{"formula": "ZnSc2GeO6", "sg": "P4/mmm", "xc": "MACE-MPA-0 (machine-learned potential)", "volume [Å³ per atom]": 10.8}
{"formula": "Ta6FeBi2", "sg": "P-62m", "case": "on the lattice of Zr6FeBi2", "xc": "r2SCAN+rVV10", "density of states within about 0.2 eV of the Fermi level [states/eV per atom]": 1.132}